Simulation summary

Formula & Case & Theory & Result \\
\hline
[Ru(C2O4)3]3− in water & octahedral, doublet, ligand bound by 6 carboxyl O; ligand, in any protonation state: oxalate & ωB97M-V/SMD//B3LYP-D4 with no outer waters & intrinsic atomic orbital charge on Ru 1.32 e; mean intrinsic atomic orbital charge per oxalate ligand -1.44 e; spin population on Ru 0.94 \\
[Ru(H2PO4)3(H2O)3]⁰(aq) & octahedral, doublet, ligand bound by 3 phosphoryl O, protonated at phosphoryl O ×6; ligand, in any protonation state: phosphate & ωB97M-V/SMD//B3LYP-D4 with no outer waters & intrinsic atomic orbital charge on Ru 1.37 e; mean intrinsic atomic orbital charge per H2PO4 ligand -0.65 e; mean intrinsic atomic orbital charge per water ligand 0.19 e; intrinsic atomic orbital charge on the most positive H 0.448 e; spin population on Ru 0.91 \\
aqueous [Ru(C3H4N2)2(H2O)4]²⁺ & octahedral, singlet, ligand bound by 2 ring N, protonated at ring N ×2; ligand, in any protonation state: imidazole & ωB97M-V/SMD//B3LYP-D4 with no outer waters & intrinsic atomic orbital charge on Ru 0.84 e; mean intrinsic atomic orbital charge per imidazole ligand 0.26 e; mean intrinsic atomic orbital charge per water ligand 0.16 e; intrinsic atomic orbital charge on the most positive H 0.434 e \\